Simulation summary

With PBEsol, we obtain for a Fe(Al) center in silver aluminum oxide AgAlO2 [Pna2_1] (site fraction 1/8) a net spin magnetic moment per cell of 5 Bohr magnetons and a maximum site-projected spin moment of 3.651 Bohr magnetons.
With PBEsol+DMFT, we obtain for MAX-phase GaV2C a max. long-lived d moment (PM state) of 0.151 Bohr magnetons and a maximum instantaneous local moment of a d shell of 1.794 Bohr magnetons.